First-principles data

P63/mmc Ru(10-11) on F-43m BAs(110)
functional: r2SCAN+rVV10
minimum distance across the interface d_min: 2.09 Å
interfacial dipole energy: 0.102 eV

hexagonal Ti(10-10)/monoclinic Ga₂O₃(100) interface
functional: r2SCAN+rVV10
minimum distance across the interface d_min: 1.98 Å
interfacial dipole energy: -0.258 eV

fluorite CaF₂(111)/rhombohedral ZrCl₂(0001) interface, coincidence cell 2
functional: r2SCAN+rVV10
ideal work of separation (W_sep): 0.213 J m⁻²
minimum distance across the interface d_min: 3.02 Å
interfacial dipole energy: 0.223 eV

VW₃C₄ (P6₃/mmc)
functional: r²SCAN
bulk modulus K: 373 GPa

orthorhombic Cs₂S₃(010)/cubic GaAs(100) interface
functional: r2SCAN+rVV10
ideal work of separation (W_sep): 0.558 J m⁻²
minimum distance across the interface d_min: 2.32 Å
interfacial dipole energy: -2.40 eV

δ3-MoN
functional: HSE06
formation enthalpy: -0.41 eV/atom
experimental value: MoN (phase not stated): formation enthalpy = -17 kcal/mol

P4/nmm LaOBr(001) on I4/mmm Ba2SnO4(001)
functional: r2SCAN+rVV10 with HSE06 band edges
valence-band offset (film minus the substrate): -2.73 eV
conduction-band offset (film minus the substrate): -2.13 eV

monoclinic ZrTe₃(001)/orthorhombic Zn₂SnO₄(001) [spinel (100)] interface
functional: r2SCAN+rVV10
remark: this method failed a lab check: work of separation
ideal work of separation (W_sep): 0.464 J m⁻²

Fd-3m ZrW2(110) on F-43m ZnSe(110)
functional: r2SCAN+rVV10
remark: this method failed a lab check: work of separation
ideal work of separation (W_sep): 2.71 J m⁻²

V3Ge on SiGe(110)
functional: r²SCAN
γ_int: 0.784 J m⁻²

monolayer ZrSe₂ stacked on monolayer W₀.₅Mo₀.₅Te₂
functional: r2SCAN+rVV10 with HSE06 band edges
remark: unreliable, as it has next to no gap
conduction-band offset (top layer minus the bottom layer): -1.13 eV

body-centered tetragonal In(101)/cubic CoSi₂(111) interface, coincidence cell 2
functional: r2SCAN+rVV10
ideal work of separation (W_sep): 1.66 J m⁻²
minimum distance across the interface d_min: 2.70 Å
contact potential Vc: -1.23 eV

monolayer HfSe₂ stacked on monolayer WTe₂
functional: HSE06 with r2SCAN's spin-orbit shift
remark: unreliable, as it has next to no gap
calculated band gap Eg of the bottom layer: 1.14 eV
calculated band gap Eg of the top layer: 1.13 eV

P-3m1 ZrS2(0001) on P63mc MgTe(10-10)
functional: r2SCAN+rVV10
ideal work of separation (W_sep): 0.223 J m⁻²
minimum distance across the interface d_min: 2.67 Å
interfacial dipole energy: -0.269 eV

Nb₅S₄ (I4/m)
functional: r²SCAN
remark: the crystal is unstable
energy liberated by reaction with solid Al: 0.97 eV per Al atom

TiAl on CdSe(10-10)
functional: r²SCAN
γ_int: 0.180 J m⁻²

AlMo/amorphous Al₂O₃ gate stack
functional: r2SCAN with HSE06 band edges
remark: a learned potential made the glass; doubtful
p-type Schottky barrier height: 4.66 eV

β-TeO₃(0001) covered by fluorite CaF₂(111), coincidence cell 2
functional: r2SCAN+rVV10 with HSE06 band edges
valence-band offset (film minus the substrate): 1.13 eV
conduction-band offset (film minus the substrate): 7.47 eV

D022 NbAl₃
functional: r²SCAN
shear modulus of elasticity: 115 GPa
elastic modulus: 269 GPa

film of Pd(001) on BaO-terminated BaZrO₃(001)
functional: r2SCAN+rVV10
remark: this method failed a lab check: a work of adhesion's change between two substrates
separation work: 1.18 J m⁻²
min(W_sep, 2γ_metal): 1.18 J m⁻²
equilibrium contact angle: 116 degrees

cubic BaF₂(110)/TiO₂(101) [I4₁/amd] interface
functional: r2SCAN+rVV10
ideal work of separation (W_sep): 0.646 J m⁻²
minimum distance across the interface d_min: 1.96 Å
interfacial dipole energy: -2.05 eV

cubic CdTe(110) covered by hexagonal BN(0001)
functional: r2SCAN+rVV10 with HSE06 band edges
valence-band offset (film minus the substrate): -1.40 eV
conduction-band offset (film minus the substrate): 2.83 eV

α-V₂C(111) contact on cubic CaO(100)
functional: r2SCAN+rVV10 with HSE06 band edges
remark: this method failed a lab check: a barrier's change between two metals on one substrate
n-type Schottky barrier height: 1.76 eV
p-type Schottky barrier height: 3.55 eV

Ir₄Be₃Si (I4/mmm)
functional: r²SCAN
magnetic moment per atom: 0.00 μ_B/atom

InHfTe (P4/nmm)
functional: r²SCAN
shear modulus of elasticity: 50 GPa
elastic modulus: 126 GPa

B2 HfCo
functional: r²SCAN
maximum local moment m_max: 1.44 μB
magnetization: 0.35 T
unsigned degree of spin polarisation at EF: 63 %
energy by which FM order is favored over the best competing order: 34 meV per magnetic atom

cubic HoTl(111) contact on orthorhombic AlGaN₂(010) [wurtzite (10-10)]
functional: r2SCAN+rVV10 with HSE06 band edges
remark: this method failed a lab check: a barrier's change between two metals on one substrate; 4f levels left out
n-type Schottky barrier height: 1.67 eV
p-type Schottky barrier height: 2.72 eV

CdIn₃GeN₅ (C222₁)
functional: r²SCAN
bulk modulus K: 148 GPa

R-3m MoB2(01-12) on P63mc InN(0001)A, fit 2
functional: r2SCAN+rVV10 with HSE06 band edges
remark: this method failed a lab check: a barrier's change between two metals on one substrate
n-type Schottky barrier height: -0.451 eV
p-type Schottky barrier height: 1.14 eV

PaNi₂OsBe₂ (Cmmm), (221)-oriented surface, no spin
functional: LDA
surface energy: 2.51 J m⁻²

trigonal BeF₂(10-10)/rhombohedral InBO₃(10-14) interface
functional: r2SCAN+rVV10
ideal work of separation (W_sep): 1.26 J m⁻²
minimum distance across the interface d_min: 1.58 Å
interfacial dipole energy: 1.14 eV

cubic CdTe(111)B covered by rhombohedral Sr₃P₂O₈(0001)
functional: r2SCAN+rVV10 with HSE06 band edges
valence-band offset (film minus the substrate): -2.25 eV
conduction-band offset (film minus the substrate): 3.99 eV